Simulation summary

- manganese nickel sulfide MnNi3S4 (P-43m, #215): r²SCAN average DOS within approximately ±0.4 eV of the Fermi level 0.560 states/eV per atom
- zirconium titanium niobium nitride ZrTi2NbN4 (P4mm, #99), hafnium incorporated on the titanium sublattice (HfTi) (site 1 of 2), 1/8 substitution: r²SCAN-L average DOS within approximately ±0.4 eV of the Fermi level 0.448 states/eV per atom
- YHg3 intermetallic (P63/mmc, #194), silver incorporated on the mercury sublattice (AgHg), 1/18 substitution: TM average DOS within approximately ±0.4 eV of the Fermi level 0.535 states/eV per atom
- BaSrPd2Zn2 intermetallic (P-3m1, #164): r²SCAN average DOS within approximately ±0.4 eV of the Fermi level 0.404 states/eV per atom
- Sr3Pd4Sn7 intermetallic (P-1, #2): r²SCAN+SOC average DOS within approximately ±0.4 eV of the Fermi level 0.419 states/eV per atom
- NiCu3Al2 intermetallic (P3m1, #156), zinc incorporated on the aluminum sublattice (ZnAl) (site 1 of 4), x_Zn = 25%: MGGAC (remark: doubtful: the cells may be in different spin or electronic states, so their differences needn't come from the stated change) average DOS within approximately ±0.4 eV of the Fermi level 0.439 states/eV per atom, net spin magnetization integrated over the cell 0.351 μ_B
- Si2CGe (Cm, #8), neutral silicon monovacancy (VSi) (site 6 of 8), cell size N_atoms = 48: GGA-PBEsol average DOS within approximately ±0.4 eV of the Fermi level 0.247 states/eV per atom
- Mn3N2 (P4/mmm), Cu substituting for Mn (5-fold site), 1 in 24: GGA-PBEsol average DOS within approximately ±0.4 eV of the Fermi level 0.625 states/eV per atom, spin polarization near E_F 5.18 %, net spin magnetization integrated over the cell 2.787 μ_B, max. atomic spin moment m_s 2.695 μ_B
- Sc3P2Bi (P63/mmc): vdW-DF3-opt1 average DOS within approximately ±0.4 eV of the Fermi level 0.396 states/eV per atom
- titanium nickel silicide TiNi3Si8 (C2/m, #12), aluminum incorporated on the silicon sublattice (AlSi) (site 2 of 4), 1/24 substitution: HSE average DOS within approximately ±0.4 eV of the Fermi level 0.259 states/eV per atom
- Au4GeSb3 (Pm-3m), Ni substituting for Au (next to 6 Sb), 1 in 16: GGA-PBEsol average DOS within approximately ±0.4 eV of the Fermi level 0.416 states/eV per atom
- La2InGa (P4/mmm), Sn substituting for Ga, 1 in 8: r²SCAN average DOS within approximately ±0.4 eV of the Fermi level 0.594 states/eV per atom